| Compound | Space group | Case | Method | Remark | Heat of formation [eV per atom] | expt. |
|---|---|---|---|---|---|---|
| MnGeCl4 | C2/m | sheet, 1 layer | MS0 | doubtful: it includes the strain energy of another functional's geometry | -1.1 | - |
| BaTi4S8 | R-3m | - | r2SCAN+D3(BJ)-ATM | - | -1.8 | - |
| Pd4Bi4Te3Se | R3 | - | r2SCAN | - | -0.4 | - |
| Zr4PtSi | P4/mcc | - | PBEsol | - | -0.8 | - |
| ZrTa2WC4 | R3m | - | OFR2 | doubtful: it includes the strain energy of another functional's geometry | -0.6 | - |
| ScPd7As2 | I4/mmm | - | HSE06 | doubtful: it includes the strain energy of another functional's geometry | -0.8 | - |
| TiBi | P2_13 | - | HSE06 | - | -0.2 | - |
| Mo4S6TeSe | P1 | - | optB88-vdW | doubtful: it includes the strain energy of another functional's geometry | -0.9 | - |
| Co2Ga2Sn | P-3m1 | - | LDA | doubtful: it includes the strain energy of another functional's geometry | -0.2 | - |
| Pb6Te3Se2S | Pmm2 | - | r2SCAN+rVV10 | - | -0.6 | - |
| Ga3Al2P5 | Imm2 | - | HSE06 | - | -0.6 | - |
| V5Mo4 | I4/mmm | - | PBEsol | - | -0.1 | - |
| SrTiSn3 | P6_3/mmc | - | HSE06 | doubtful: it includes the strain energy of another functional's geometry | -0.4 | - |
| TaW4Mo | P2_1/m | - | MS-PBEl | doubtful: it includes the strain energy of another functional's geometry | -0.1 | - |
| SnHg3Se4 | I-42m | - | PET-OMAD-S (machine-learned potential) | - | -0.2 | - |
| Th2NAsO | P2/m | - | PBEsol | - | -2.3 | - |
| Bi3GaS3Te3 | Pm | - | LDA | doubtful: it includes the strain energy of another functional's geometry | -0.3 | - |
| PdNi2Zn3 | P4/mmm | - | SevenNet-l3i5 (machine-learned potential) | - | -0.4 | - |
| LaIrO4 | P2_1/c | - | PBEsol | - | -1.9 | - |
| D1a WNi4 | - | - | PBEsol | - | -0.1 | - |
| SrSn2O3 | Cmcm | - | HSE06 | - | -1.8 | - |
| Hf5TiSi4 | P4/m | - | r2SCAN | - | -0.8 | - |
| AgCuNiSn | P2_1/m | - | LDA | doubtful: it includes the strain energy of another functional's geometry | 0.0 | - |
| InGaAl3P5 | Imm2 | - | r2SCAN+SOC | doubtful: it includes the strain energy of another functional's geometry | -0.6 | - |
| BaRa2Al3Si3H3 | R3 | - | r2SCAN | - | -0.5 | - |
| Pb8Sn2Se6TeS3 | Pm | - | r2SCAN | doubtful: it includes the strain energy of another functional's geometry | -0.6 | - |
| CuHg2AlTe4 | Pmn2_1 | - | PET-OMat-S (machine-learned potential) | - | -0.2 | - |
| ordered WSe0.5Te1.5 | Pm | 2D form, 1L | r2SCAN+rVV10 | doubtful: it includes the strain energy of another functional's geometry | -0.1 | - |
| SrInAlTe4 | P4/nbm | - | HSE06 | - | -1.0 | - |
| potassium manganese chloride | P4/mbm | - | SCAN+rVV10 | not the ground state; doubtful: it includes the strain energy of another functional's geometry | -1.9 | KMnCl3 (phase not stated): formation enthalpy -223.4 kcal/mol (298 K, solution calorimetry) |
| V3Ru2Ga2 | R-3m | - | TM | doubtful: it includes the strain energy of another functional's geometry | -0.4 | - |
| Mn3FeIr12 | Im-3m | - | SOGGA | doubtful: it includes the strain energy of another functional's geometry | -0.1 | - |